harmonic transition-state theory on RPBE//rev-vdW-DF2 predicts that the decomposition of Si3H8* to SiH3SiHSiH3* + H* over silicon-terminated Mo3Si(110) with preadsorbed oxygen (17.0 atoms/nm²) (1.35 nm² cell) (remark: the surface itself rearranges; the layer rearranges into a lower form than its reference; an adsorbed state may be short-lived; it may split as it lands; the layer has a lower arrangement that the search missed; the saddle has no imaginary mode on a rigid slab; counts from the reactant's rearranged layer; the top may be too high, as its layer is in a higher form than the reactant's; the search may have missed a lower arrangement of the layer; may include a further rebuilding of the surface; may be too fast, as any rise to the separated fragments isn't counted; the reactant is unbound in this method, so this means little) has a lg(k_fwd/s⁻¹) at 200 °C of -7.4, a lg(k_fwd/s⁻¹) at 300 °C of -4.0 and a lg(k_fwd/s⁻¹) at 400 °C of -1.6.
r2SCAN on r2SCAN+rVV10 geometries predicts that a surface Si atom (bonded to 2 Co, and to O and Cl of the adsorbate; 0.7 Å above the adsorbate-free surface's top heavy atom) beside reacted MoOCl4 (split into Cl2MoO (on Co and Si), Cl (on Si) and Cl (on Co and Si)) on Si-terminated bare CoSi2(111) surface (outermost trilayer Si-Co-Si) (coverage 0.91 per nm²) (remark: other products may be lower) has a Bader charge on Si in the ground state of 1.68 e and a Q_Bader of Si (final state, incl. core-hole charge) of 1.05 e.
DD-r2SCAN predicts that zinc replacing tin adjacent to tantalum replacing tin in rutile tin(IV) oxide (P42/mnm, No. 136) (in its lowest form at each charge) (remark: the supercell may bias an open shell's anisotropy; not checked against measurements) has a biaxial strain coefficient of the formation energy, (001) plane, tensile strain positive, charge state q = 0 of -40 meV/% and a slope of defect formation energy vs. axial tensile strain, uniaxial stress in the [100] direction, q = 0 of -8 meV/%.
DFT-r2SCAN gives an In atom (bonded to 5 O; to 4 O without the defect; 3.05 Å from the defect) at an O vacancy (charge +2; the missing O was bonded to 1 In and 2 Ga; nearest metals Ga at 2.4 Å, Ga at 2.6 Å, In at 2.6 Å, In at 3.0 Å and Ga at 3.1 Å) in amorphous indium gallium oxide with an atomic In:Ga ratio of 1:5 (remark: such values missed their lab check, which had only other elements; a learned potential made the glass; includes a lasting rearrangement of the glass) a ¹¹⁵In C_Q of -308 MHz and a quadrupolar asymmetry parameter η_Q of 0.87.
PBE0-D3(BJ) on r2SCAN+rVV10 geometries predicts that the reaction Si-O + CH3OH → Si-OCH3 + H-O of one molecule with one Si-O bond in P-doped amorphous SiO2 (PSG) with eight Si atoms for every P atom (simulation cell Si32P4O74) (at one 1.63 Å bond picked for a low transition state, with the attacked Si bonded to 4 O, and the leaving O to 1 P and 1 Si at an angle of 155° to the bond) (remark: the same calculation in r2SCAN+rVV10 missed its lab check on reaction energies; the glass is a bond-switching model) has an E(product) − E(empty glass) − E(free molecule) of -0.31 eV.
r2SCAN+rVV10 predicts that MgCp2 adsorbed on bare TiN(100) (coverage 0.86 per nm², intact) (remark: partly dissociated, with a bond stretched by over 18%) has an E_def(surface) of 0.31 eV, a distortion energy of the adsorbate, E_dist,ads of 2.02 eV, an interaction energy between the distorted adsorbate and distorted surface of -3.37 eV and an E_c^nl contribution to E_ads of -0.79 eV.
PBEsol ΔSCF on r2SCAN+rVV10 geometries gives a C atom (bonded to 3 H and N; one of 2 alike) of intact adsorbed SiMe3(NMe2) on clean Ta(110) (coverage 0.81 per nm²) (remark: not checked against measurements) a core-level C 1s binding-energy shift (relative to C bonded to 3 H and N in gaseous SiMe3(NMe2), after adding the adsorbate-free surface's work function) of -0.50 eV.
DFT-r2SCAN gives B on Ge's site next to N on Ge's site in diamond-cubic Ge (Fd-3m) (net spin 0 μB at charge 0 and 1 μB at charge -1) (remark: the pair isn't bound at some charges; such values missed their lab check) a reorganization energy in charge state 0, from the optimized geometry of charge state -1 of 0.05 eV, a Huang–Rhys factor S for relaxation in charge state 0 from the geometry of charge state -1 of 2.6, an accepting-mode phonon energy ħΩ for charge state 0, along the 0/-1 configuration coordinate of 21 meV, a reorganization energy in charge state -1, from the optimized geometry of charge state 0 of 0.04 eV, a Huang–Rhys factor S for relaxation in charge state -1 from the geometry of charge state 0 of 2.2 and an accepting-mode phonon energy ħΩ for charge state -1, along the 0/-1 configuration coordinate of 18 meV.
rev-vdW-DF2 gives CH3CH2I* decomposition to CH2CH2I* and H* on the (111) face of iridium carrying 3.1 acetylacetonate groups per square nanometer (1.61 nm² cell, acac: acetylacetonate) (remark: this method missed its lab check on clean surfaces' barriers; the layer has a lower arrangement that the search missed; the barrier may be too high, as the path starts above the reactants' lowest state; the layer rearranges into a higher form than its reference, and a lower one may exist; the search may have missed a lower arrangement of the layer) a reaction barrier measured from the adsorbed reactant of 1.36 eV and an E_TS relative to the gas-phase reactant of 0.98 eV.
RPBE//rev-vdW-DF2 predicts that an adlayer of EtCp on Al-terminated Ni2Al3(10-11) (1.93 nm² cell) (remark: not checked against measurements) has a ΔE_f per adsorbate at 4.1 nm^-2 vs. CH4(g) and H2(g), mean of 8.28 eV.
r2SCAN molecular dynamics gives the Sb knock-on in GaSb (gallium(III) antimonide) (F-43m, No. 216) (bonded to 4 Ga, 144-atom cell at 0 K, kicked about 3° off [100], 52° from pointing at a bonded neighbour, on a line that passes 2.0 Å from the Ga atom 4.7 Å ahead, one trajectory after a recoil of 13.1 eV) an E_pot(t = 7.68 fs) − E_pot(perfect crystal) of 0.55 eV, an E_pot(t = 10.2 fs) − E_pot(perfect crystal) of 0.94 eV, an E_pot(t = 15.39 fs) − E_pot(perfect crystal) of 1.91 eV, an E_pot(t = 23.66 fs) − E_pot(perfect crystal) of 3.41 eV, an E_pot(t = 35.94 fs) − E_pot(perfect crystal) of 4.58 eV and an E_pot(t = 53.35 fs) − E_pot(perfect crystal) of 5.54 eV.
RPBE ΔSCF on r2SCAN+rVV10 geometries predicts that a C atom (bonded to 3 H and C; one of 2 alike) of intact adsorbed Et2S on clean Cu(111) (coverage 1.14 per nm²) (remark: not checked against measurements; the hole is probably overscreened in this small cell) has a core-level C 1s binding-energy shift (relative to C bonded to 3 H and C in gaseous Et2S, after adding the adsorbate-free surface's work function) of -0.56 eV.